{"compound": "Zr3Ti2Zn", "space_group": "P4/mmm", "system": "(110) surface, 4.3 Å film", "method": "DFT (PBEsol)", "surface energy [J/m2]": 1.55}
{"compound": "Mn2ReCdGe2", "space_group": "Cccm", "method": "r2SCAN meta-GGA", "volume [Å³/atom]": 17.8}
{"compound": "zinc-blende aluminum antimonide", "system": "tungsten substitutional on aluminum (WAl), on 1 of 27 sublattice sites", "method": "DSH", "net spin moment of the cell [μB]": 1, "largest spin moment on one atom [μB]": 0.882}
{"compound": "Ir₅W₄Ta(110)", "space_group": "P4/mmm", "system": "3.9-Å-thick slab", "method": "r²SCAN+rVV10", "density of states within about 0.2 eV of the Fermi level [states/eV per atom]": 0.882}
{"compound": "wurtzite lithium bromide(10-10)", "space_group": "P6₃mc", "system": "14.3-Å-thick slab", "method": "PET-OMAD-S (machine-learned potential)", "surface energy [J/m2]": 0.18}
{"compound": "Ca6ZnAl", "space_group": "I4/mmm", "system": "(100) surface, 10.5 Å film", "method": "HSE06 hybrid DFT", "remark": "doubtful: it includes the strain energy of another functional's geometry", "surface energy [J/m2]": 0.54}
{"compound": "Li2NbO3", "space_group": "C2/m", "system": "(010) surface, 4.4 Å film", "method": "HSE12+SOC", "remark": "doubtful: it includes the strain energy of another functional's geometry", "surface energy [J/m2]": 1.87}
{"compound": "In₂V₃HfC₂", "space_group": "P3m1", "method": "r2SCAN meta-GGA", "lattice constant a [Å]": 3.089, "lattice constant c [Å]": 13.86}
{"compound": "YScTa2O8", "space_group": "C2", "system": "P substituting for O (site 4 of 4), 1 in 16", "method": "DFT (PBEsol)", "net spin moment of the cell [μB]": 0.999, "largest spin moment on one atom [μB]": 0.293}
{"compound": "RhZr₃N", "system": "thin (110)-oriented layer, approximately 9 Å thick, indexed in the ordered unit cell, with Sn on the outermost Zr sites", "method": "DFT (PBEsol)", "mean distance to the nearest neighbour [Å]": 2.314, "height between the outermost atoms [Å]": 8.398, "distance from a replaced site to the nearest atom of the rest of the film [Å]": 2.368}
{"compound": "Cu₄NiPt₅", "space_group": "P4/mmm", "method": "DFT (PBEsol)", "lattice constant a [Å]": 2.722, "lattice constant c [Å]": 17.80, "density [g/cm³]": 16.23, "mean distance to the nearest neighbour [Å]": 2.614, "shortest distance between two atoms [Å]": 2.588}
{"compound": "α-AgGaO2", "space_group": "R-3m", "system": "Ge substituting for O, 1 in 14", "method": "HSE06 hybrid DFT", "remark": "doubtful: it includes the strain energy of another functional's geometry", "substitution energy [eV]": 7.02}
{"compound": "InGeS₃", "space_group": "C2/m", "method": "HSE06+D3(BJ)", "calculated smallest direct gap [eV]": 1.730}
{"compound": "PdFeP", "space_group": "P4/nmm", "method": "r²SCAN+rVV10", "formation energy [eV/atom]": -0.38}
{"compound": "Zn₅STe₄", "space_group": "Imm2", "method": "vdW-DF2", "hole mass (harmonic mean over directions) [m_e]": 0.375}
{"compound": "Co₃Fe₃Mn₂Hf₄", "space_group": "P-1", "method": "BEEF-vdW", "remark": "doubtful: it includes the strain energy of another functional's geometry", "formation energy [eV/atom]": -0.28}
{"compound": "HC2N3", "space_group": "Cmc21", "method": "optB86b-vdW", "calculated widest gap near the Fermi level [eV]": 4.443, "calculated gap between filled and empty levels [eV]": 4.443}
{"compound": "Al₃Cu(11-20)", "space_group": "R-3m", "system": "4.2-Å-thick slab", "method": "r2SCAN meta-GGA", "mean distance to the nearest neighbour [Å]": 2.637, "distance between the film's outermost nuclei [Å]": 2.885, "shortest distance between two atoms [Å]": 2.472}
{"compound": "LaAuS2", "space_group": "Pmma", "system": "(001) surface, 17.3 Å film", "method": "HISS", "calculated band gap [eV]": 1.43}
{"compound": "Al₂GeO₅(001)", "space_group": "Cmcm", "system": "9.4-Å-thick slab", "method": "vdW-DF3-opt2", "remark": "doubtful: it includes the strain energy of another functional's geometry", "surface energy [J/m2]": 1.65}
{"compound": "chromium aluminum carbide (Cr₂AlC)", "space_group": "R-3m", "system": "tin substitutional on aluminum (SnAl), on 1 of 7 sublattice sites", "method": "DFT (PBEsol)", "remark": "doubtful: the average over energy may be far from the value at the Fermi level itself, and can even change the other way", "spin polarisation near the Fermi level [%]": -11.99}
{"compound": "Ga₂AuMgBa(100)", "space_group": "Imm2", "system": "11.1-Å-thick slab", "method": "HSE06 hybrid DFT", "work function [eV]": 3.47}
{"compound": "Pt₃V₂Se₅Te₅", "space_group": "Cm", "system": "two-dimensional structure, 2-layer", "method": "r²SCAN+D3(BJ)", "cleavage energy [J/m2]": 0.48}
{"compound": "Ga₄Co₂Zr₃", "space_group": "P-6", "system": "iridium substitutional on cobalt (IrCo) (next to 3 Ga and 6 Zr), on 1 of 6 sublattice sites", "method": "PET-OMat-S (machine-learned potential)", "substitution energy [eV]": -0.73}